Computed values

hexagonal Co2Nb in P63/mmc (-4.5% biaxial strain parallel to (10-10), zero out-of-plane strain) was studied in GGA-PBEsol (remark: doubtful), where its net spin moment equals 0.1 μB/atom. orthorhombic Mn2NiPdRh4 in Cmmm (lattice parameters set to Ti2Rh4NiPd values) was studied in r²SCAN, where its net spin moment equals 1.0 μB/atom. tetragonal MnPd6Sc in P4/mmm was studied in HSE12s, where its net spin moment equals 0.6 μB/atom. Within DFT-LDA, tetragonal Cs2F5Mn in P4/mmm ((001) in-plane biaxial strain of +1%) (remark: not the ground state) is found to have a net spin moment of 0.5 μB/atom. Within PBE+U, rhombohedral CoCrLa2O6 in R-3 is found to have a net spin moment of 0.3 μB/atom. trigonal Cl6Li2Re in P-31m (lattice parameters set to Li2ReBr6 values) was studied in PBEsol+SOC, where its net spin moment equals 0.3 μB/atom. Within HSE, VSn2PtS8 in P-3m1 (spins alternating (0001) planes) is found to have a net spin moment of 0.0 μB/atom. Within HSE, monoclinic Cl6GeMn2 in C2/m (+−+− spin arrangement) is found to have a net spin moment of 0.0 μB/atom. Within WC, rhombohedral CoF6Y in R-3 is found to have a net spin moment of 0.5 μB/atom. Within HSE, rhombohedral HgMnZn3Zr in R3m (under uniaxial strain of +2.4% in the [0001] direction, other dimensions fixed) is found to have a net spin moment of 0.4 μB/atom. tetragonal As2La2MnS2Zn in P-4m2 ((100) in-plane biaxial strain of -0.5%) was studied in r²SCAN, where its net spin moment equals 0.0 μB/atom. orthorhombic MnSi6 in Cmcm (lattice parameters set to MnAl6 values) was studied in optB86b-vdW, where its net spin moment equals 0.2 μB/atom.